| Compound | Symmetry | Functional | Result |
|---|---|---|---|
| Hf2TiAl intermetallic | Pmma | DFT (r2SCAN) | average Bader charge of Hf 0.50 e; average Bader charge of Ti -0.24 e; average Bader charge of Al -0.76 e |
| Ta2AlB6 | P6/mmm | DFT (r2SCAN) | average Bader charge of Ta 1.50 e; average Bader charge of Al 2.42 e; average Bader charge of B -0.90 e |
| FeNi6Rh intermetallic | P-6m2 | DFT (r2SCAN) | average Bader charge of Fe 0.54 e; average Bader charge of Ni -0.04 e; average Bader charge of Rh -0.30 e |
| Sc6FeGa2 intermetallic | P-62m | DFT (r2SCAN) | average Bader charge of Sc 1.30 e; average Bader charge of Fe -3.17 e; average Bader charge of Ga -2.30 e |
| ε-InAu3 | - | DFT (r2SCAN) | average Bader charge of Au -0.31 e; average Bader charge of In 0.94 e |
| La2HgGe2 | P4/mbm | DFT (r2SCAN) | average Bader charge of La 1.46 e; average Bader charge of Hg -0.74 e; average Bader charge of Ge -1.09 e |
| Na2DyBiSe4 | P2/m | r2SCAN+rVV10 | average Bader charge of Na 0.86 e; average Bader charge of Dy 1.89 e; average Bader charge of Bi 1.21 e; average Bader charge of Se -1.20 e |
| Pu2Br2F3 | C2/m | r2SCAN+U | average Bader charge of Pu 1.91 e; average Bader charge of Br -0.69 e; average Bader charge of F -0.81 e |
| Ti2TcRu intermetallic | Fm-3m | DFT (r2SCAN) | average Bader charge of Ti 1.36 e; average Bader charge of Tc -1.18 e; average Bader charge of Ru -1.54 e |
| magnesium tantalum palladium antimonide (Mg2TaPd3Sb3) | Cc | DFT (r2SCAN) | average Bader charge of Mg 1.63 e; average Bader charge of Ta 1.45 e; average Bader charge of Pd -1.21 e; average Bader charge of Sb -0.36 e |
| VMo2Pd8 intermetallic | C2/m | DFT (r2SCAN) | average Bader charge of V 1.27 e; average Bader charge of Mo 0.81 e; average Bader charge of Pd -0.36 e |
| Bi2Ge3Te6 | R3m | r2SCAN+rVV10 | average Bader charge of Bi 0.70 e; average Bader charge of Ge 0.36 e; average Bader charge of Te -0.41 e |